DFT results

Tl2ZnCl2F2 [C2/m, no. 12] was studied in hybrid DFT (HSE06), where its theoretical E_gap equals 4.45 eV.